Calculated properties

Cr$_{2}$O$_{5}$ in P-1 was studied in DFT-HSE06, where its maximum absolute local magnetic moment on Cr (atomic-sphere integration) equals 0.79 μB and its maximum absolute local magnetic moment on O (atomic-sphere integration) equals 0.16 μB.
Within DFT-r2SCAN, Ca$_{4}$PtGa in C2/c is found to have a V/N of 29.7 Å³ per atom.
Within DFT-r2SCAN, YCo$_{2}$Al in Pmma is found to have a DOS at E$_{F}$ of 0.64 per eV per atom.
HfTa$_{5}$C$_{4}$ in C2/m was studied in DFT-r2SCAN, where its 11 component of the elastic stiffness tensor in Voigt notation equals 476 GPa, its 12 component of the elastic stiffness tensor in Voigt notation equals 134 GPa, its 13 component of the elastic stiffness tensor in Voigt notation equals 173 GPa, its 22 component of the elastic stiffness tensor in Voigt notation equals 506 GPa, its 23 component of the elastic stiffness tensor in Voigt notation equals 169 GPa and its 33 component of the elastic stiffness tensor in Voigt notation equals 438 GPa.
Within r2SCAN shifted to the HSE06 gap with spin–orbit coupling, Sc$_{2}$Te$_{3}$ in R-3m is found to have a calculated absorption onset energy minus bandgap of 0.81 eV, an absorption threshold for vertical transitions at α = 10 μm⁻¹ of 2.02 eV, a direct absorption coefficient at 589 nm of 14 per μm and an ideal solar cell efficiency for a 0.5 μm thick absorber with direct absorption only of 11.3 %.
Within DFT-r2SCAN, CaLaPd$_{6}$ in P-6m2 is found to have a real part of the relative permittivity at 633 nm of 5.4 and an imaginary part of the dielectric function at 633 nm of 16.
SnF$_{4}$ in Ccce was studied in DFT-HSE06, where its calculated band gap E$_{g}$ equals 5.52 eV.
Within DFT-HSE06, CsTmMnCl6 in P312 (remark: 4f levels left out) is found to have a calculated band gap E$_{g}$ of 5.54 eV.
Tc3Pd in P63/mmc was studied in DFT-r2SCAN, where its EFG V$_{zz}$ (Tc) equals -3.58 ×10²¹ V/m², its technetium electric field gradient (EFG) asymmetry parameter equals 0.79, its absolute value of eQV_zz/h at the technetium nucleus equals 11.2 MHz, its maximum technetium nuclear quadrupole resonance (NQR) frequency equals 1.76 MHz, its EFG V$_{zz}$ (Pd) equals -1.17 ×10²¹ V/m² and its palladium electric field gradient (EFG) asymmetry parameter equals 0.00.
Within r2SCAN+rVV10, BaMgS$_{2}$ in Pmmn is found to have a conduction-band density-of-states effective mass of 0.52 m0, an effective conduction band density of states (300 K) of 9.5e+18 cm⁻³, a CB1–CB2 separation of 0.90 eV, a hole effective mass m$_{p}$* of 0.84 m0, a m$_{h}$* (DOS) of 0.84 m0 and a hole effective density of states (Nv) at room temperature of 1.9e+19 cm⁻³.
Rh$_{2}$Si in Fm-3m was studied in DFT-r2SCAN, where its ⟨V$_{Bader}$⟩(Rh) equals 17.2 Å³ and its ⟨V$_{Bader}$⟩(Si) equals 8.9 Å³.
Within r2SCAN+rVV10, C$_{2}$H$_{2}$N$_{8}$O$_{3}$Pb in C2/c is found to have a 46 component of the elastic stiffness tensor in Voigt notation of 1.7 GPa.